{"compound": "the reaction CH3NC(CH3)NCH2* → CH3NC(CH3)NCH* + H* on Rh(111)", "method": "rev-vdW-DF2", "C-H bond length in the transition state (breaking bond) [Å]": 1.49, "ν_imag of the transition state (magnitude, slab frozen) [cm⁻¹]": 774, "net QTAIM charge on the adsorbate in the transition state [e]": -0.31, "E_ZPE(TS) − E_ZPE(IS) [eV]": -0.14}
{"compound": "the reaction CH2CHCHC* → CHCHCHC* + H* on Ru(10-11)", "method": "rev-vdW-DF2", "C-H bond length in the transition state (breaking bond) [Å]": 1.65, "ν_imag of the transition state (magnitude, slab frozen) [cm⁻¹]": 829, "net QTAIM charge on the adsorbate in the transition state [e]": -0.86, "E_ZPE(TS) − E_ZPE(IS) [eV]": -0.12}
{"compound": "reaction CHCCH* + O* → CHCC* + OH* on the Mo(321) surface", "method": "rev-vdW-DF2", "C-H bond length in the transition state (breaking bond) [Å]": 1.46, "H-O separation at the saddle point for the nascent bond [Å]": 1.20, "ν_imag of the transition state (magnitude, slab frozen) [cm⁻¹]": 1415, "net QTAIM charge on the adsorbate in the transition state [e]": -2.39, "E_ZPE(TS) − E_ZPE(IS) [eV]": -0.12}
{"compound": "CHCHCCHO* → CHCHCCO* + H* on Ir(111)", "method": "rev-vdW-DF2", "C-H bond length in the transition state (breaking bond) [Å]": 1.49, "ν_imag of the transition state (magnitude, slab frozen) [cm⁻¹]": 526, "net QTAIM charge on the adsorbate in the transition state [e]": -0.45, "E_ZPE(TS) − E_ZPE(IS) [eV]": -0.16}